Computed values

- rhombohedral InSbO3 (R3m, No. 160): r2SCAN shifted to the HSE06 gap refractive index at 589 nm (across c) 2.08, refractive index at 589 nm (along c) 2.03
- hexagonal Hf3MnAl3Ge2 (P-62m, No. 189): r2SCAN magnetic moment 0.00 μB per atom
- Ga2PoSe2 (I41md): r2SCAN+rVV10 nearest neighbours (Ga–Se) 2.42 Å, nearest neighbours (Ga–Po) 2.66 Å
- rhombohedral CdUO4: r2SCAN elastic constant (C11) 252 GPa, elastic constant (C12) 140 GPa, elastic constant (C13) 137 GPa, elastic constant (C33) 206 GPa, elastic constant (C44) 60.6 GPa, elastic constant (C14) 27.6 GPa
- orthorhombic La3Ti4O12 (Amm2, No. 38): r2SCAN+U magnetisation 0.049 T, spin polarisation at Fermi level 98 %
- triclinic Li6Nb2O7 (P-1, No. 2): r2SCAN gap slope with pressure -28.2 meV/GPa, theoretical gap slope with log volume 2.76 eV, theoretical least direct gap slope with log volume 1.94 eV, hydrostatic bulk modulus 98.0 GPa
- wadeite-type K2Si4O9: r2SCAN mean Bader charge (K) 0.88 e, mean Bader charge (Si) 3.34 e, mean Bader charge (O) -1.68 e
- rhombohedral ThMgAsN (R-3m, No. 166): HSE06 theoretical band gap 2.03 eV